{"formula": "P21/m HfTe3(001) on P4/nmm AcOCl(001)", "xc": "r²SCAN+rVV10 with HSE06 band edges", "remark": "this method failed a lab check: a barrier's change between two metals on one substrate", "electron injection barrier [eV]": 2.97, "hole injection barrier [eV]": 2.73}
{"formula": "Re–InGaAs2(110) interface", "xc": "r²SCAN with HSE06 band edges", "remark": "this method failed a lab check: a barrier's change between two contacts on one III–V crystal; this method failed a lab check: a barrier's change between two nitrides or other such compounds on Si or Ge", "electron injection barrier [eV]": -0.304, "hole injection barrier [eV]": 0.823}
{"formula": "Ni3S2(10-11) (R32) on top of CaCN2(01-12) (R-3m)", "xc": "r²SCAN+rVV10 with HSE06 band edges", "remark": "this method failed a lab check: a barrier's change between two metals on one substrate", "electron injection barrier [eV]": 3.03, "hole injection barrier [eV]": 1.83}
{"formula": "Pd(111)/ZrO2(110) (polar orthorhombic hafnia structure)", "xc": "r²SCAN+rVV10 with HSE06 band edges", "electron injection barrier [eV]": 2.85}
{"formula": "Pt(110) (Fm-3m) on top of GaN(110) (F-43m)", "expt.": "Pt on GaN: Schottky barrier for electrons = 1.1 eV ((0001) face, n-type, chemically cleaned, air-exposed, I-V), Schottky barrier for holes = 1.4 eV (p-type, chemically cleaned, air-exposed, SXPS)", "xc": "r²SCAN+rVV10 with HSE06 band edges", "remark": "this method failed a lab check: a barrier's change between two metals on one substrate", "electron injection barrier [eV]": 1.24, "hole injection barrier [eV]": 1.77}
{"formula": "Hf5Ge3(10-10) (P63/mcm) on top of SrTiN2(001) (P4/nmm)", "xc": "r²SCAN+rVV10 with HSE06 band edges", "remark": "this method failed a lab check: a barrier's change between two metals on one substrate", "electron injection barrier [eV]": -0.107, "hole injection barrier [eV]": 2.02}
{"formula": "1L ZrNCl/AuAl2(111) interface", "xc": "r²SCAN+rVV10 with HSE06 band edges", "remark": "this method failed a lab check: a barrier's change between two contacts, against spectra", "electron injection barrier [eV]": 0.123, "hole injection barrier [eV]": 2.76}
{"formula": "TiN(100) (Fm-3m) on top of RbLuSe2(10-14) (R-3m)", "xc": "r²SCAN+rVV10 with HSE06 band edges", "remark": "this method failed a lab check: a barrier's change between two metals on one substrate", "electron injection barrier [eV]": 0.786, "hole injection barrier [eV]": 1.87}
{"formula": "Ru2Si(001) (Pnma) on top of Ga2Se3(010) (Cc)", "xc": "r²SCAN+rVV10 with HSE06 band edges", "remark": "this method failed a lab check: a barrier's change between two metals on one substrate", "electron injection barrier [eV]": 1.02, "hole injection barrier [eV]": 1.04}
{"formula": "PtSi(100) (Pnma) on top of ZnRh2O4(111) (Fd-3m)", "xc": "r²SCAN+rVV10 with HSE06 band edges", "remark": "this method failed a lab check: a barrier's change between two metals on one substrate", "electron injection barrier [eV]": 1.12, "hole injection barrier [eV]": 1.81}
{"formula": "Ti2AlC(0001) (P63/mmc) on top of Zn2PN3(100) (Cmc21)", "xc": "r²SCAN+rVV10 with HSE06 band edges", "remark": "this method failed a lab check: a barrier's change between two metals on one substrate", "electron injection barrier [eV]": 1.48, "hole injection barrier [eV]": 2.73}
{"formula": "1L WSSe (S side down)/In(101) interface", "xc": "r²SCAN+rVV10 with HSE06 band edges", "remark": "this method failed a lab check: a barrier's change between two contacts, against spectra", "electron injection barrier [eV]": 0.184, "hole injection barrier [eV]": 1.75}